First-principles data

| formula | symmetry | system | theory | result |
|---|---|---|---|---|
| TiPd2In | #194 | (10-10) facet, 11.4 Å thick | hybrid DFT (HSE06) | mean density of states in a window of roughly ±0.2 eV centred on E_F 0.420 states/eV per atom |
| ZrNb2N | #129 | - | DFT-PBEsol | V/N 15.0 Å3/atom |
| Hf4ZrBN4 | #87 | - | PET-MAD-S 1.6 (machine-learned potential) | elastic constant C44 128.8 GPa; maximum zone-centre vibrational frequency of the computational cell 669.6 cm^-1; ΔH_mix relative to Hf5BN4 (I4/m) and Zr5BN4 (I4/m) -4.671 meV/atom; Poisson's ratio (Hill) 0.203; longitudinal wave speed c_L in a polycrystal 5.966 km/s; shear sound speed (polycrystalline) 3.644 km/s |
| BaSrBi2NiTe2O12 | #146 | - | hybrid DFT (HSE06) | computed band gap 4.33 eV |